Simulation summary

Calculations on CsInBiH [P3m1] (-1% biaxial strain in the (0001) plane) with r2SCAN meta-GGA yield a photon energy at which the absorption coefficient reaches 10 μm⁻¹ of 1.728 eV, a reflectance R at λ = 589 nm of 29.64 %, a RI at 589 nm of 3.264, an extinction coefficient k at 589 nm of 0.612, a RI at 193 nm of 0.796 and an extinction coefficient k at 193 nm of 1.668. Calculations on L10 NiMn [No. 123] with GGA-PBEsol (remark: doubtful: it relaxed to a cell whose proportions differ from the given one's by over 8%) yield a D(E) averaged from about 0.4 eV below to about 0.4 eV above EF of 1.062 states/eV per atom and a largest on-site spin moment of 2.689 Bohr magnetons. With r2SCAN meta-GGA, we obtain for the zinc antimonide Zn₃Sb₂ [No. 12] (-2.4% (010) biaxial strain) a D(E) averaged from about 0.2 eV below to about 0.2 eV above EF of 0.035 states/eV per atom, a strain energy per atom of 8.871 meV atom⁻¹ and an average in-plane normal stress (+ tensile, − compressive) of -2.257 GPa. With GGA-PBEsol, we obtain for MgBe3Se4 [P-43m] a bulk modulus B0 of 69 GPa. With r2SCAN meta-GGA, we obtain for intermetallic CrRu₂Ir₆ [No. 12] a minimum first-shell coordination distance d_min of Ru of 2.605 Å and a largest Ru–ligand distance in the first coordination shell of 2.731 Å. With SevenNet-l3i5 (machine-learned potential), we obtain for UGeO₄ [No. 141] a Hill shear modulus of 51.56 GPa, an E_VRH of 138.7 GPa, an elastic constant C11 of 241.4 GPa, an elastic constant C12 of 67.34 GPa, an elastic constant C13 of 113.0 GPa and an elastic constant C33 of 290.7 GPa. With HSE06 hybrid DFT, we obtain for Cs2PdF3Br [Amm2] (-0.75% biaxial strain in the (001) plane) a largest Pd–ligand distance in the first coordination shell of 2.015 Å and an εzz (z normal to the (001) plane) of 0.945 %. Calculations on intermetallic ScTa₂In₃ [No. 65] with GGA-PBEsol yield a volume of 19.6 A^3/atom. Calculations on fcc Ar [Fm-3m] with HSE06+BSE yield an electron–hole binding energy of the lowest direct excitonic state of 2.546 eV, a spectral position of the lowest-energy bright exciton of 7.600 eV and an index of refraction at 589 nm (excitons included) of 1.388. Experiment gives it an exciton binding energy of 2.1 eV (solid, single crystal, n=1 Frenkel exciton) and a refractive index of 1.291 (solid, at 589 nm, 20 K). Calculations on the scandium hafnium titanium carbide ScHf₂TiC₄ [No. 10] with r2SCAN meta-GGA yield a D(E) averaged from about 0.2 eV below to about 0.2 eV above EF of 0.276 states/eV per atom. Calculations on intermetallic WCrPt₂ [No. 65] with rSCAN (remark: not the ground state) yield a magnetic moment of 0.67 μB/atom. Calculations on intermetallic Ru₂AgCu₅ [No. 156] (under uniaxial strain of +1.5% in the [0001] direction) with r2SCAN meta-GGA yield an a of 2.622 Å, a unit-cell edge length c of 17.55 Å, a theoretical density of 9.974 g cm⁻³, a nearest-neighbor distance averaged over all atoms of 2.578 Å, a minimum first-shell coordination distance d_min of Ru of 2.622 Å and a largest Ru–ligand distance in the first coordination shell of 2.947 Å.